| compound | space group | system | method | remark | result |
|---|---|---|---|---|---|
| (101) Co2BaN2 surface | I4/mcm | slab thickness = 5.0 Å | WC | doubtful | density of states within about 0.2 eV of the Fermi level 0.722 states/eV per atom |
| Mg2Co3Ga | - | (10-10) film, about 8 Å thick (on the ordered crystal's own axes) | PBEsol | - | density of states within about 0.2 eV of the Fermi level 0.987 states/eV per atom; spin polarisation near the Fermi level -50.15 %; largest spin moment on one atom 1.374 μB |
| HfTiN | P3m1 | (11-20) surface, 9.3 Å film | PBEsol | - | density of states within about 0.2 eV of the Fermi level 0.825 states/eV per atom |
| (010) CrWO4 surface | Cmmm | slab thickness = 13.4 Å | r²SCAN | not the ground state | density of states within about 0.2 eV of the Fermi level 0.252 states/eV per atom; largest spin moment on one atom 2.643 μB |
| (010) PtRhW surface | Imm2 | slab thickness = 9.7 Å | r²SCAN | - | density of states within about 0.2 eV of the Fermi level 0.996 states/eV per atom |
| WNbSSe3 | Pmn21 | 2D slab, 3L | LDA | - | density of states within about 0.2 eV of the Fermi level 0.462 states/eV per atom |
| ZnCaBa | - | slab cut parallel to the (110) plane, about 11 Å thick, with strontium in place of the outermost barium | HISS | - | density of states within about 0.2 eV of the Fermi level 0.772 states/eV per atom |
| Ag8Al | I4/mmm | (100) surface, 8.5 Å film | r²SCAN | - | density of states within about 0.2 eV of the Fermi level 0.305 states/eV per atom |
| (100) CrCuBaAs2 surface | I-4m2 | slab thickness = 8.1 Å | HISS | - | density of states within about 0.2 eV of the Fermi level 0.183 states/eV per atom; spin polarisation near the Fermi level 98.44 %; largest spin moment on one atom 3.484 μB |
| AuTa4 | - | slab cut parallel to the (001) plane, approximately 11 Å thick, {110} in cubic notation, with niobium replacing the outermost tantalum | BLYP | - | density of states within about 0.2 eV of the Fermi level 0.849 states/eV per atom |
| Ni2Pt | - | slab cut parallel to the (001) plane, about 11 Å thick, with copper in place of the outermost nickel | HSE06 | doubtful: the cells may be in different spin or electronic states, so their differences needn't come from the stated change | density of states within about 0.2 eV of the Fermi level 0.293 states/eV per atom; spin polarisation near the Fermi level -27.22 %; largest spin moment on one atom 1.261 μB |
| (100) CuZrGeAs surface | P4/nmm | slab thickness = 3.7 Å | HSE06 | - | density of states within about 0.2 eV of the Fermi level 0.242 states/eV per atom |